First-principles data

At the vdW-DF2 level, the (010) face of ordered Cd0.2Zn0.8Se0.4Te0.6 (space group Cm, #8) (d_slab = 4.2 Å) shows a calculated smallest direct gap of 1.925 eV.